Simulation summary

At the r2SCAN level, RbNa5Be8O11 (P-1) shows a hole eff. mass (9° from a) of 8.4 m₀, an effective mass of holes at 16° to the c-axis of 16 m₀ and a mh* (18° from b*) of 23 m₀.
According to r2SCAN, Na₅AuO₅C (Pmm2, no. 25) has a hole effective mass along [100] of 5.1 m₀ and a hole effective mass along [010] of 32 m₀.
According to r2SCAN, ordered ZnW₀.₅Mo₀.₅N₂ (P-6m2, no. 187) has a mh* (ab plane) of 0.70 m₀ and a hole effective mass along the c axis of 0.85 m₀.
According to r2SCAN, YNbO₈Te₂ (Cmce, no. 64) has a hole effective mass along [010] of 1.1 m₀ and a hole effective mass along [100] of 1.7 m₀.